DFT results

With rev-vdW-DF2, we obtain for the band of the O-H stretch of weakly hydrogen-bonded OH bonded to Si (one mode per cell) at the reacting site before the step Al-O-H* + Hf(NMe2)4 → Al-O-Hf(NMe2)3* + HNMe2 (earlier: AlMe3 monomer binds at O-H and loses Me as CH4, then H2O replaces the grafted group's Me with OH, releasing CH4 (twice)) on SiO$_{2}$(101) (α-cristobalite, 4.9 single silanols/nm²) (lateral cell size 1.6 nm²) (remark: not checked against measurements) an I$_{IR}$ per cell (E ⊥ surface) of 64 km/mol.